Compound, Case, Theory, Remark, Result
amorphous Al2O3 with 7.2 F per nm², "reaction F* + HfCl4 → Cl* + HfFCl3 at a full inhibitor layer of (dimethylamino)trimethylsilane (bound by SiMe3(NMe2) → SiMe3(NMe2)*; 0.9 per nm²), 1.11 nm² cell", rev-vdW-DF2//r²SCAN+rVV10, not checked against measurements; one patch of a glass that a learned potential made; the slab has a lower form, "ΔE, separated reactants → adsorbed products -1.11 eV; reaction energy from the separated reactants to the separated products 0.01 eV"
amorphous HfO2 surface with an OH density of 6.7 nm⁻², "reaction O-[C4H12NSi]* + Hf(NMe2)4 → O-Hf(NMe2)3* + [C4H12NSi]NMe2 (Hf(NMe2)4 = tetrakis(dimethylamido)hafnium) at a full inhibitor layer of bis(dimethylamino)dimethylsilane (bound by SiMe2(NMe2)2 + H* → SiC4H12N* + C2H7N; 1.7 per nm²), in-plane cell area 1.19 nm², pressure of the gas 10 Pa", transition-state theory on HSE06-D3(BJ)//r²SCAN+rVV10, not checked against measurements; a higher saddle may lie on the way; an unconfirmed saddle; one patch of a glass that a learned potential made; other bonds change too; with estimated vibrations, "log10 of the site-normalised net rate (s⁻¹) at 150 °C, parallel reactions not considered -18.9; log10 of the site-normalised net rate (s⁻¹) at 250 °C, parallel reactions not considered -16.6; log10 of the site-normalised net rate (s⁻¹) at 350 °C, parallel reactions not considered -15.0"
bare (100) face of TiN, "reaction [C8H17O3P]H* + MoCl5 → [C8H17O3P]MoCl4* + HCl at a full inhibitor layer of octylphosphonic acid (bound by OctPO3H2 → PC8H18O3* + ½ H2; 5.0 per nm²), in-plane cell area 1.78 nm², pressure of the gas 10 Pa", transition-state theory on rev-vdW-DF2//r²SCAN+rVV10, not checked against measurements; with estimated vibrations, Arrhenius-form activation energy for release of the gaseous product from the surface at 400 °C 0.53 eV; base-10 logarithm of the product desorption rate constant in s⁻¹ at 400 °C 12.7
clean Ru(0001), "reaction Ru(tmm)(CO)3 → Ru(tmm)(CO)2* + CO* (Ru(tmm)(CO)3 = tricarbonyl(trimethylenemethane)ruthenium) at a full inhibitor layer of 1-octanethiol (bound by OctSH → C8H17S* + ½ H2; 5.7 per nm²), less one molecule per cell,, in-plane cell area 1.57 nm², pressure of the gas 10 Pa", transition-state theory on rev-vdW-DF2//r²SCAN+rVV10, "not checked against measurements; from a constrained structure, not a true saddle; the inhibitors move aside, over an unknown barrier; the reference layer relaxed to a lower form; the top may be a constrained point on the way into the layer; with estimated vibrations", "Arrhenius activation energy at 250 °C, relative to the adsorbed state 1.38 eV; decadic logarithm of the rate coefficient in s⁻¹ for reaction out of the adsorbed state at 250 °C -1.2; common logarithm of the rate coefficient for the reverse process (per second) at 250 °C -8.2; decadic logarithm of the reaction probability per incident molecule at 250 °C -17.2"
amorphous SiO2 with 4.1 OH per nm², "RuO4 adsorbed on a full inhibitor layer of (dimethylamino)dimethyl(octyl)silane (bound by SiMe2(nOct)(NMe2) + H* → SiC10H23* + C2H7N; 2.8 per nm²), less one molecule per cell,, 1.45 nm² cell", transition-state theory on rev-vdW-DF2//r²SCAN+rVV10, not checked against measurements; a better pose may have been missed; one patch of a glass that a learned potential made; the reference layer relaxed to a lower form; the slab has a lower form; with estimated vibrations, "Arrhenius Ea for molecular desorption at 250 °C 0.26 eV; lg(k_des/s⁻¹), molecular desorption, T = 150 °C 12.2; lg(k_des/s⁻¹), molecular desorption, T = 250 °C 12.9"
OH-covered wurtzite CoO(0001) (5.7 bridging OH/nm²) as a model for the native oxide on Co, "reaction O-H* + Hf(NMe2)4 → O-Hf(NMe2)3* + HNMe2 (Hf(NMe2)4 = tetrakis(dimethylamido)hafnium) at a full inhibitor layer of butylphosphonic acid (bound by BuPO3H2 → PC4H10O3* + H*; 2.8 per nm²), less one molecule per cell,, 1.40 nm² supercell", optB88-vdW//r²SCAN+rVV10, "not checked against measurements; from a constrained structure, not a true saddle; the true top may be higher; this method nearly closes the oxide's gap", transition-state energy referenced to the reactants at infinite separation -1.30 eV
clean W(110), "reaction HfCp(NMe2)3 → C11H22HfN3* + H* (by C-H scission; HfCp(NMe2)3 = (cyclopentadienyl)tris(dimethylamido)hafnium) at a full inhibitor layer of butyltrihydroxysilane (bound by Si(nBu)(OH)3 → SiC4H11O3* + ½ H2; 5.4 per nm²), less one molecule per cell,, in-plane cell area 1.48 nm², pressure of the gas 10 Pa", transition-state theory on rev-vdW-DF2//r²SCAN+rVV10, "not checked against measurements; from a constrained structure, not a true saddle; the reference layer relaxed to a lower form; with estimated vibrations", decadic logarithm of the rate coefficient in s⁻¹ for reaction out of the adsorbed state at 250 °C -51.4
amorphous Si3N4 with 4.3 NH2 and 4.3 NH per nm², "bis(N,N'-diisopropylacetamidinato)manganese adsorbed, 2.33 nm² cell", HSE06-D3(BJ)//r²SCAN+rVV10, not checked against measurements; one patch of a glass that a learned potential made; the adsorbed molecule has a nearly broken bond; the slab has a lower form, E_ads of the molecule (negative = bound) -1.52 eV
bare Cu(111), "reaction C4H7O2* → C3H7* + CO2 at a full inhibitor layer of butanoic acid (bound by nPrCOOH → C4H7O2* + ½ H2; 6.1 per nm²), 1.48 nm² cell", r²SCAN+rVV10, this method missed its lab check on layers' densities and losses, activation barrier 2.80 eV; reaction energy after desorption of the gaseous product 2.18 eV
wurtzite-phase ZnO(0001) hydroxylated to a coverage of 5.6 bridge-bonded OH per nm², "reaction [C6H5N]H* + MoCl5 → [C6H5N]MoCl4* + HCl at a full inhibitor layer of aniline (bound by aniline + OH* → C6H6N* + H2O; 4.9 per nm²), 1.44 nm² supercell", optB88-vdW//r²SCAN+rVV10, "not checked against measurements; from a constrained structure, not a true saddle; the adsorbed precursor is ionized, so this holds only at about one per cell; the polar slab has an unscreened field", barrier height measured from the adsorbed state 4.54 eV
(2×1)-reconstructed Si0.5Ge0.5(100) with each dimer atom capped by one H, "reaction Si-H* + Ru(dmbd)(CO)3 → Si-Ru(CO)3(dmbd·H)* (Ru(dmbd)(CO)3 = tricarbonyl(2,3-dimethylbutadiene)ruthenium), 1.22 nm² supercell", ωB97M-V//r²SCAN+rVV10, r2SCAN+rVV10 missed its lab check on barriers; one random arrangement of the alloy; the saddle may be that of another motion, barrier height measured from the adsorbed state 1.56 eV; transition-state energy referenced to the reactants at infinite separation 0.86 eV
"amorphous MoO3 surface bearing 4.1 OH groups per square nanometer, a model of the native oxide on Mo metal", "reaction C6H11O* + H2 → C6H12O + H* at a full inhibitor layer of 3-hexyne (bound by hexyne + H* → C6H11*; 2.7 per nm²), in-plane cell area 1.46 nm², pressure of the gas 10 Pa", transition-state theory on rev-vdW-DF2//r²SCAN+rVV10, r2SCAN+rVV10 missed its lab check on layers' densities and losses; one patch of a glass that a learned potential made; the loss may only thin the layer; with estimated vibrations, "log10 of the site-normalised net rate (s⁻¹) at 150 °C, parallel reactions not considered -22.5; log10 of the site-normalised net rate (s⁻¹) at 250 °C, parallel reactions not considered -17.6; log10 of the site-normalised net rate (s⁻¹) at 350 °C, parallel reactions not considered -14.2; log10 of the site-normalised net rate (s⁻¹) at 450 °C, parallel reactions not considered -11.7"
"amorphous Ta2O5 with 4.7 OH per nm², carrying the product of O-H* + Ru(cymene)(chd) → O-Ru(cymene)(chd·H)*", "reaction Ru(cymene)(chd·H)* + H2 → Ru(chd·H)(H2)* + cymene (with the co-reactant's H-H bond parted), 1.27 nm² cell", rev-vdW-DF2//r²SCAN+rVV10, "not checked against measurements; a lower path may exist; an approximate top, which may be no true saddle; an unconfirmed saddle; one patch of a glass that a learned potential made; the slab has a lower form", barrier height measured from the adsorbed state 1.15 eV; transition-state energy referenced to the reactants at infinite separation 1.03 eV
"Ge(100)-(2×1), with one H on each dimer atom", "Mo(CO)6 adsorbed, 1.28 nm² cell", transition-state theory on HSE06-D3(BJ)//r²SCAN+rVV10, not checked against measurements, "lg(k_des/s⁻¹), molecular desorption, T = 150 °C 10.9; lg(k_des/s⁻¹), molecular desorption, T = 250 °C 12.0; lg(k_des/s⁻¹), molecular desorption, T = 350 °C 12.7"
"Si(100)-(2×1), with one OH and one H on each dimer, and every OH on the same side of the row", "reaction Ru(tmm)(CO)3 → Ru(tmm)(CO)2* + CO (Ru(tmm)(CO)3 = tricarbonyl(trimethylenemethane)ruthenium) at a full inhibitor layer of (dimethylamino)trimethylsilane (bound by SiMe3(NMe2) + H* → SiC3H9* + C2H7N; 3.4 per nm²), less one molecule per cell,, 1.18 nm² cell, gas at 10 Pa", transition-state theory on r²SCAN+rVV10, "not checked against measurements; from a constrained structure, not a true saddle; with estimated vibrations", "log10 of the site-normalised net rate (s⁻¹) at 150 °C, parallel reactions not considered -16.1; log10 of the site-normalised net rate (s⁻¹) at 250 °C, parallel reactions not considered -13.1; log10 of the site-normalised net rate (s⁻¹) at 350 °C, parallel reactions not considered -11.0"